- InGaZnO4 (amorphous, low density, 4.75 g/cm³), In atom (bonded to 5 O; 3.78 Å from the defect) at an O vacancy holding one H (charge +1; as H on metal; the missing O was bonded to 2 In and 1 Ga; nearest metals Ga at 1.8 Å, In at 2.3 Å, In at 2.7 Å, Zn at 3.2 Å and In at 3.5 Å): DFT-r2SCAN (remark: such values missed their lab check, which had only other elements; a learned potential made the glass) ¹¹⁵In quadrupolar coupling constant C_Q 192 MHz, asymmetry parameter η of the electric field gradient tensor 0.85